{"formula": "silicon carbide", "sg": "No. 186", "case": "substitutional Ti on the Si site at the Si-core 90° Shockley partial in the basal plane, 4H polytype, Burgers vector 1/3⟨1-100⟩, line along ⟨11-20⟩, glide plane (0001), core structure: glide set, with the double-period reconstruction, one defect per 12.3 Å of line", "xc": "HSE06 on r2SCAN geometries", "remark": "the same calculation in r2SCAN missed its lab check in Si", "E_b to the dislocation (q = 0, E_b > 0 attractive) [eV]": 0.86}
{"formula": "gallium nitride", "sg": "No. 186", "case": "substitutional S on the N site at a pure-screw threading dislocation (b = c), b = [0001], line direction [0001], lowest-energy core found, one defect every 10.4 Å along the line", "xc": "HSE06 on r2SCAN geometries", "remark": "the same calculation in r2SCAN missed its lab check in Si", "segregation energy to the dislocation with E_F at VBM + 1.36 eV, sign chosen so that positive means attraction [eV]": 1.84, "segregation energy to the dislocation with E_F at VBM + 3.07 eV, sign chosen so that positive means attraction [eV]": 2.39}
{"formula": "aluminum", "sg": "No. 225", "case": "substitutional Pd on the Al site at the 1/2⟨110⟩ edge dislocation, Burgers vector b = 1/2⟨110⟩, ξ = ⟨112⟩, glide on (111), linear defect density of 1 per 9.8 Å", "xc": "r2SCAN on PBEsol geometries", "remark": "this method missed its lab check", "segregation energy to the dislocation, sign chosen so that positive means attraction [eV]": 0.18}
{"formula": "copper", "sg": "No. 225", "case": "substitutional Ru on the Cu site at the 1/2⟨110⟩ edge dislocation, Burgers vector b = 1/2⟨110⟩, ξ = ⟨112⟩, glide on (111), linear defect density of 1 per 8.7 Å", "xc": "PBEsol", "remark": "the same calculation in r2SCAN missed its lab check", "segregation energy to the dislocation, sign chosen so that positive means attraction [eV]": 0.06}
{"formula": "Ru", "sg": "P63/mmc", "case": "Ti on Ru's site at the prismatic ⟨a⟩ edge dislocation, Burgers vector 1/3⟨11-20⟩, line along [0001], glide plane (1-100), one defect per 8.5 Å of line", "xc": "RPBE on PBEsol geometries", "remark": "the same calculation in r2SCAN missed its lab check in other metals", "segregation energy to the dislocation, sign chosen so that positive means attraction [eV]": 1.07}
{"formula": "GaAs", "sg": "F-43m", "case": "Mn on Ga's site at the Ga core of the 30° Shockley partial, Burgers vector 1/6⟨112⟩, line along ⟨110⟩, glide plane (111), core structure: glide set, with its core atoms paired along the line, one defect per 16.0 Å of line", "xc": "HSE06 on r2SCAN geometries", "remark": "the same calculation in r2SCAN missed its lab check in Si; includes the potential of a charged line, which depends on the cell", "E_b to the dislocation (q = -1, E_b > 0 attractive) [eV]": 0.19, "E_b to the dislocation (q = +1, E_b > 0 attractive) [eV]": 1.43}
{"formula": "silicon", "sg": "No. 227", "case": "Si-site Sb impurity at the 90-degree Shockley partial dislocation, Burgers vector 1/6⟨112⟩, line along ⟨110⟩, glide plane (111), core structure: glide set, with the double-period reconstruction, one defect per 15.4 Å of line", "xc": "HSE06 on r2SCAN geometries", "remark": "the same calculation in r2SCAN missed its lab check", "segregation energy to the dislocation with E_F at VBM + 0.09 eV, sign chosen so that positive means attraction [eV]": 0.28, "segregation energy to the dislocation with E_F at VBM + 0.97 eV, sign chosen so that positive means attraction [eV]": 0.28}
{"formula": "tantalum", "sg": "No. 229", "case": "rhodium replacing tantalum at the pure screw (1/2)⟨111⟩ dislocation, 1/2⟨111⟩ dislocation, line along ⟨111⟩, one defect every 8.5 Å along the dislocation", "xc": "PBEsol", "remark": "the same calculation in r2SCAN missed its lab check; only the best place tried, as it's hardly bound or is repelled", "segregation energy to the dislocation, sign chosen so that positive means attraction [eV]": -0.06}
{"formula": "tungsten", "sg": "No. 229", "case": "substitutional P on the W site at the 1/2⟨111⟩ edge dislocation, Burgers vector b = 1/2⟨111⟩, ξ = ⟨112⟩, glide on (110), linear defect density of 1 per 7.7 Å", "xc": "r2SCAN on PBEsol geometries", "remark": "this method missed its lab check", "segregation energy to the dislocation, sign chosen so that positive means attraction [eV]": 2.22}
{"formula": "Mo", "sg": "Im-3m", "case": "interstitial S at the 1/2⟨111⟩ 71° mixed dislocation, Burgers vector 1/2⟨111⟩, line along ⟨111⟩, glide plane (110), one defect per 8.1 Å of line", "xc": "RPBE on PBEsol geometries", "remark": "the same calculation in r2SCAN missed its lab check in other metals", "segregation energy to the dislocation, sign chosen so that positive means attraction [eV]": 4.45}
{"formula": "Ir", "sg": "Fm-3m", "case": "Zn on Ir's site at the 1/2⟨110⟩ edge dislocation, Burgers vector 1/2⟨110⟩, line along ⟨112⟩, glide plane (111), one defect per 9.4 Å of line", "xc": "r2SCAN on PBEsol geometries", "remark": "this method missed its lab check in other metals", "segregation energy to the dislocation, sign chosen so that positive means attraction [eV]": 0.60}
{"formula": "indium phosphide", "sg": "No. 216", "case": "Si substituting for In at the P core of a 30° Shockley partial, Burgers vector 1/6⟨112⟩, line along ⟨110⟩, glide plane (111), core structure: glide set, with its core atoms paired along the line, one defect per 16.7 Å of line", "xc": "dielectric-dependent r2SCAN hybrid on r2SCAN geometries", "remark": "the same calculation in r2SCAN missed its lab check in Si; includes the potential of a charged line, which depends on the cell", "E_b to the dislocation (q = +1, E_b > 0 attractive) [eV]": 0.24}
{"formula": "gallium phosphide", "sg": "No. 216", "case": "O_i at the P-terminated core of the Lomer dislocation, Burgers vector 1/2⟨110⟩, line along ⟨110⟩, glide plane (001), core structure: 5/7 ring, one defect per 15.4 Å of line", "xc": "r2SCAN", "remark": "this method missed its lab check in Si; the crystal between the cell's cores is strongly sheared", "segregation energy to the dislocation with E_F at VBM + 0.34 eV, sign chosen so that positive means attraction [eV]": 1.35, "segregation energy to the dislocation with E_F at VBM + 1.14 eV, sign chosen so that positive means attraction [eV]": 1.86}
{"formula": "aluminum nitride", "sg": "No. 186", "case": "In_Al at an (a+c)-type threading mixed dislocation, b = (1/3)⟨11-23⟩, u = [0001], gliding on (1-100), lowest-energy core of those found, linear defect density 1/(10.0 Å)", "xc": "dielectric-dependent r2SCAN hybrid on r2SCAN geometries", "remark": "the same calculation in r2SCAN missed its lab check in Si; may not be converged with the cell's size", "E_b to the dislocation (q = 0, E_b > 0 attractive) [eV]": 1.56}
{"formula": "rhodium", "sg": "No. 225", "case": "interstitial fluorine atom at the 1/2⟨110⟩ edge dislocation, Burgers vector b = 1/2⟨110⟩, ξ = ⟨112⟩, glide on (111), linear defect density of 1 per 9.3 Å", "xc": "PBEsol", "remark": "the same calculation in r2SCAN missed its lab check in other metals", "segregation energy to the dislocation, sign chosen so that positive means attraction [eV]": 2.37}
{"formula": "Fe", "sg": "Im-3m", "case": "interstitial H at the 1/2⟨111⟩ screw dislocation, Burgers vector 1/2⟨111⟩, line along ⟨111⟩, one defect per 7.4 Å of line", "xc": "r2SCAN on RPBE geometries", "remark": "this method missed its lab check; functionals differ widely in iron", "segregation energy to the dislocation, sign chosen so that positive means attraction [eV]": 0.10}
{"formula": "cobalt", "sg": "No. 194", "case": "substitutional Mn on the Co site at a prismatic ⟨a⟩ edge dislocation, b = 1/3⟨11-20⟩, ξ ∥ [0001], gliding on (1-100), periodic images of the defect 8.2 Å apart along the line", "xc": "RPBE", "remark": "the same calculation in r2SCAN missed its lab check in other metals; the guest's moment changes sign between sites or methods", "segregation energy to the dislocation, sign chosen so that positive means attraction [eV]": 0.71}
{"formula": "germanium", "sg": "No. 227", "case": "vacant Ge site at the perfect dislocation of pure screw character, Burgers vector 1/2⟨110⟩, line along ⟨110⟩, core structure: glide set, reconstructed with a double period, one defect per 16.1 Å of line", "xc": "r2SCAN", "remark": "this method missed its lab check in Si; the clean core has a lower form", "E_b to the dislocation (q = 0, E_b > 0 attractive) [eV]": 1.78, "E_b to the dislocation (q = -2, E_b > 0 attractive) [eV]": 1.61}